{"formula": "Rh atom dissolved interstitially in amorphous Ta3N5", "case": "q = +3, midgap Fermi level, mean over the most stable site in each supercell", "xc": "PBEsol on r2SCAN geometries", "remark": "not checked against measurements; a learned potential made the glass", "dissolution energy relative to bulk Rh [eV]": -0.54, "solution energy with a gas-phase Rh atom as reference [eV]": -7.22}
{"formula": "gas-phase dissociative ionization e⁻ + YCl3(NMe3) → YCl3 + NMe3⁺ + 2 e⁻", "xc": "r2SCAN-D4//ωB97X-D3(BJ)", "remark": "not checked against measurements", "reaction threshold energy from thermochemistry at 0 K [eV]": 9.17}
{"formula": "aqueous [TiOCl2(OH)(H2O)2]⁻ + e⁻ = [TiCl2(OH)3(H2O)]²⁻", "xc": "ωB97M-V/SMD//B3LYP-D4 with no outer waters and a literature proton hydration energy", "remark": "this method missed its lab check; the method's mean absolute error on like measurements is 0.49 V", "standard electrode potential vs SHE [V]": -0.80}
{"formula": "bare Ni(111)", "case": "ordered monolayer of the phosphonic acid C8H19O3P (R-PO(OH)2 → RPO3H* + ½ H2, R = octyl), 3.85 molecules per nm², 1 per cell", "xc": "optB88-vdW on rev-vdW-DF2 geometries", "remark": "not checked against measurements", "per-molecule reaction energy ΔEr (from the uncoated surface and gaseous reactant, ΔEr < 0 favorable) [eV]": -2.36}
{"formula": "α-quartz GeO2", "sg": "P3121", "case": "S on O's site, net spin 0 μB at charge +2 and 1 μB at charge +1, in a metastable form at charge +1", "xc": "HISS", "remark": "it has rearranged away from the named sites; the same atoms are lower as another defect; such values missed their lab check", "emission bandwidth at 0 K for electron capture by a center of charge +2 [eV]": 0.47, "free-to-bound emission linewidth at 0 K (hole capture in charge state +1) [eV]": 0.47}
{"formula": "Al3Hf", "sg": "I4/mmm", "case": "0.2 at.% excess Hf, D022 structure", "xc": "RPBE + transition-state theory with r2SCAN vibrations", "remark": "the same calculation in r2SCAN missed its lab check on diffusion in compounds; a lower path may exist", "activation energy for net-transport (non-tracer) diffusion of Al along the c axis at 300 °C [eV]": 2.50, "log10 D_Al (cm²/s) at 100 °C, ∥ c, net transport, not tracer": -34.5, "log10 D_Al (cm²/s) at 300 °C, ∥ c, net transport, not tracer": -22.7, "log10 D_Al (cm²/s) at 400 °C, ∥ c, net transport, not tracer": -19.5}
{"formula": "hydroxyl-covered β-Ga2O3(010) surface bearing 5.8 terminal and 5.8 bridging OH groups nm⁻²", "case": "reaction O-H* + Ga(NMe2)3 → O-Ga(NMe2)2* + HNMe2 (first ligand exchange), cell cross-section 1.37 nm² parallel to the surface", "xc": "ωB97M-V//r2SCAN+rVV10", "remark": "not checked against measurements; a surface atom is also pulled from its site; other bonds change too", "E(separated products) − E(separated reactants) [eV]": -1.74, "desorption energy of the gas-phase product [eV]": 0.17}
{"formula": "H-covered Si(001)-2×1, strained by −3.0% in its plane", "case": "neutral Te atom on Si's site, 2.22 nm² cell", "xc": "r2SCAN+rVV10", "remark": "this method missed its lab check", "E(top layer) − E(layer 9) [eV]": -0.84, "ΔE_seg (L9 → L2), <0 favourable [eV]": -0.27, "segregation energy to the 3rd atomic layer from the 9th, between the dimer rows (negative = energetically favored) [eV]": 0.13, "segregation energy from the ninth to the fourth atomic layer (between the dimer rows), negative if favourable [eV]": -0.02, "segregation energy from the ninth to the fourth atomic layer (under a dimer row), negative if favourable [eV]": 0.23, "E(layer 6) − E(layer 9) [eV]": 0.03}
{"formula": "the gas-phase abstraction Nb(CH3)3Cl2 + SiCl3 → Nb(CH3)3Cl + SiCl4", "xc": "ωB97X-D3(BJ)", "S(products) − S(reactants) at 298 K and 1 bar [J/(mol K)]": 9.9, "ΔZPE of reaction [kJ/mol]": -6.3}
{"formula": "SiO2(101) surface (α-cristobalite) bearing 4.9 OH/nm² as single silanols", "case": "reaction O-Ni(acac)* + H2S → O-Ni(SH)* + Hacac (co-reactant's ligand exchange; following O-H* + Ni(acac)2 → O-Ni(acac)* + Hacac; the grafted Ni is bonded to one O and one OH of the surface), cell cross-section 1.63 nm² parallel to the surface", "xc": "r2SCAN+rVV10", "R(Ni-S) in the transition-state geometry, new bond [Å]": 2.34, "distance between H and O at the transition state, the shorter of two bonds the reaction forms [Å]": 1.14, "distance between H and O at the transition state, the longer of two bonds the reaction forms [Å]": 1.35, "transition-state interatomic distance of the S–H bond broken in the reaction [Å]": 1.75, "transition-state interatomic distance of the O–H bond broken in the reaction [Å]": 1.09, "TS bond length of the shorter of the two Ni–O bonds that are cleaved [Å]": 1.92}
{"formula": "monoclinic zirconia", "sg": "P2_1/c, no. 14", "case": "Zr-site Os (Os_Zr), +1 charge state, S = 3/2, symmetry close to C1", "xc": "r2SCAN on HSE06 geometries", "N↑ − N↓ summed over all O atoms [electrons]": 0.90, "N↑ − N↓ summed over all Os atoms [electrons]": 2.02, "N↑ − N↓ summed over all Zr atoms [electrons]": 0.07}
{"formula": "F-43m AlAs containing 6.8×10²⁰ cm⁻³ of Si_Al defects (3.12% of Al sites)", "case": "periodic dopants in the neutral charge state, lattice vectors of the r2SCAN-relaxed undoped host, spin-orbit effects omitted", "xc": "HSE06 on r2SCAN geometries", "remark": "this method missed its lab check", "Fermi energy referenced to the VBM [eV]": 2.361, "m*_opt (electrons) [m0]": 0.425, "bare plasma energy [eV]": 1.49}
{"formula": "clean InAs(001)-β2(2×4)", "case": "reaction Ga(CH3)3(g) → Ga(CH3)2* + CH3* (dissociative adsorption) at the two atoms of one dimer (bare As and bare As), outermost-layer dimer, 2.96 nm² slab cell", "xc": "transition-state theory on HSE06-D3(BJ)//r2SCAN+rVV10", "remark": "r2SCAN+rVV10 missed its lab check on barriers", "decadic logarithm of the rate per available site in 1/s, from the gas phase over the barrier, at 1 Torr and 400 °C": -3.3, "decadic logarithm of the rate per available site in 1/s, from the gas phase over the barrier, at 1 Torr and 550 °C": -2.5, "decadic logarithm of the rate per available site in 1/s, from the gas phase over the barrier, at 1 Torr and 700 °C": -1.9, "log10(k/s⁻¹) from the adsorbed state at 400 °C": 3.2, "log10(k/s⁻¹) from the adsorbed state at 550 °C": 5.0, "log10(k/s⁻¹) from the adsorbed state at 700 °C": 6.3}
{"formula": "monoclinic (P21/c) ZrO2 with Al on 3.12% of the cation sites and V on 3.12% of the cation sites", "case": "stress-free, one quasi-random Zr30AlVO64 cell", "xc": "r2SCAN+rVV10", "remark": "not checked against measurements", "relative energy (polar Pca2_1 phase = 0) [meV per formula unit]": -33.7}
{"formula": "V_O near the a-Al2O3/β-Ga2O3(-201) interface", "case": "in the amorphous Al2O3, 1.4 Å away from interface 1", "xc": "TASK", "remark": "one site in one model; a metastable level in HSE06; the same calculation in HSE06 missed its lab check", "(+1/0) charge transition level above the VBM of β-Ga2O3 [eV]": 2.89}
{"formula": "SiH3Cl(ads) → SiH3(ads) + Cl(ads) on C54 TiSi2(111) (Si termination, CH3 precoverage 10.3 nm⁻²)", "case": "1.36 nm² of surface per periodic cell", "xc": "harmonic transition-state theory on optB88-vdW//rev-vdW-DF2", "remark": "the same calculation in rev-vdW-DF2 missed its lab check on clean surfaces' barriers; the layer has a lower arrangement that the search missed; the surface itself rearranges; counts from the reactant's rearranged layer; the top may be too high, as its layer is in a higher form than the reactant's; may include a further rebuilding of the surface; the barrier may be too low, as DFT didn't follow the whole path", "common logarithm of the reaction probability per surface collision from the gas phase at 300 °C, layer blocking not included": -24.6}
{"formula": "the reaction Ru(dmpd)* → Ru* + dmpd* on Ru(10-15) precovered with 13.3 O per nm²", "case": "1.35 nm² cell, dmpd: 2,4-dimethylpentadienyl", "xc": "r2SCAN+rVV10//rev-vdW-DF2", "remark": "the same calculation in rev-vdW-DF2 missed its lab check on clean surfaces' barriers; the surface itself rearranges; the layer rearranges into a higher form than its reference, and a lower one may exist; the search may have missed a lower arrangement of the layer; only an estimate, as no saddle converged", "forward barrier Ea,fwd, referenced to the adsorbed reactant [eV]": 3.58}
{"formula": "CdSe", "sg": "P63mc", "case": "wurtzite structure, in tension along [0001], other stresses relaxed", "xc": "RPBE", "true tensile stress σ at ε = 1% [GPa]": 0.53, "true tensile stress σ at ε = 2.5% [GPa]": 1.33, "true tensile stress σ at ε = 5% [GPa]": 2.64, "true tensile stress σ at ε = 7.5% [GPa]": 3.84, "true tensile stress σ at ε = 10% [GPa]": 4.82, "true tensile stress σ at ε = 12.5% [GPa]": 5.32}
{"formula": "silicon carbodiimide nitride", "sg": "Aea2, no. 41", "case": "Cu interstitial (Cu_i)", "xc": "DD-RSH-CAM", "remark": "a lower state may be missing; a charge may not be stable; this method missed its lab check on levels", "E_ZPL (hole capture, initial charge 0) [eV]": 5.21, "structural relaxation energy after a defect of charge 0 captures a hole [eV]": 2.47, "mean phonon energy Eph for capture of a hole by the 0 charge state [meV]": 92, "classical nonradiative hole-trapping barrier (defect charge 0 before capture) [eV]": 0.76, "luminescence peak if a centre of charge 0 captures a hole radiatively [eV]": 2.75, "free-to-bound emission linewidth at 300 K (hole capture in charge state 0) [eV]": 1.15}
{"formula": "one Hf adatom on free-standing monolayer h-BN with a tetravacancy (one N and its three neighbours removed) with O substituted at all 6 rim sites", "xc": "RPBE on r2SCAN+rVV10 geometries", "remark": "the same calculation in r2SCAN+rVV10 missed its lab check", "binding energy at the most stable site, relative to the free atom (positive = bound) [eV]": 0.54, "relative energy of the permeation transition state (reference: isolated atom) [eV]": 0.08, "energy relative to an adatom on the pristine sheet at its deepest site [eV]": -0.42, "energy difference between the penetration transition state and an adatom on the pristine sheet, positive if the transition state is higher [eV]": 0.20}
{"formula": "InGaZnO4 in a low-density amorphous state at 5.24 g/cm³", "case": "O vacancy holding one H (charge 0; as H on metal; the missing O was bonded to 2 In and 2 Zn; nearest metals In at 2.0 Å, Zn at 2.2 Å, Zn at 2.2 Å, In at 2.2 Å and Ga at 2.7 Å)", "xc": "hybrid DFT (HSE06)", "remark": "not checked against measurements; a learned potential made the glass; a separate and much higher structure than the next lower charge's; it may ionize in a larger cell", "energy relative to the average of the two neighboring charge states (positive if this form is never stable) [eV]": 2.39}
{"formula": "a free-standing (112) film of 8 cation layers cut from tetragonal (P42/nmc) Hf0.5Zr0.5O2", "case": "indexed on a 3.6 × 3.6 × 5.2 Å cell, Hf and Zr in alternate planes, with 1 NH3 taken up on each face per 37 Å² cell", "xc": "r2SCAN+rVV10", "remark": "not checked against measurements; it may have no barrier to the lower form; sensitive to the arrangement of H; only metastable", "average bond length of NH2 bonded to 1 cation on the surface with the lower vacuum level [Å]": 2.04, "mean Bader charge on NH2 coordinated to 1 cation on the lower-vacuum-level side [e]": -0.58, "mean d(M–O_3c) on the lower-E_vac face [Å]": 2.09, "average Bader charge of O bonded to 3 cations at the surface with the lower vacuum level [e]": -1.31, "average bond length of OH bonded to 1 cation on the surface with the lower vacuum level [Å]": 1.96, "mean Bader charge on OH coordinated to 1 cation on the lower-vacuum-level side [e]": -0.65}
{"formula": "Ge(100)-(2×1), with one H on each dimer atom", "case": "etch step (*Ge)2(*GeH)Ge• + Br2(g) → (*Ge)2(*GeH)GeBr + Br(g) (the dangling bond taking Br from Br2), 1.28 nm² cell", "xc": "RPBE//r2SCAN+rVV10", "remark": "not checked against measurements; other bonds change too", "desorption energy E_des of the volatile product [eV]": 0.88}
{"formula": "Ce-doped tetragonal Hf0.5Zr0.5O2 (P42/nmc) with 12.5% of the cation sites substituted", "case": "in-plane lattice fixed to the polar phase's (111) plane at 0% biaxial strain, most stable orientation of this phase, one Hf14Zr14Ce4O64 special quasirandom structure", "xc": "HSE06 on r2SCAN+rVV10 geometries", "remark": "the same calculation in r2SCAN+rVV10 missed its lab check; the tetragonal cell is distorted, and is tetragonal only on average", "relative energy (polar Pca2_1 film = 0) [meV per formula unit]": 34.0}